Crystal & Symmetry & System & Functional & W (frontier d-orbital bandwidth) [eV] & Dominant hopping parameter t for the frontier d bands [eV] & Spread of the on-site energies of the frontier d orbitals [eV] \\
\hline
KCrF$_{6}$ & #148 & bands: r2scan & r2SCAN & 0.25 & 0.034 & 0.03 \\
HfV$_{2}$O$_{6}$ & #60 & bands: r2scan & r2SCAN & 1.60 & 0.332 & 0.48 \\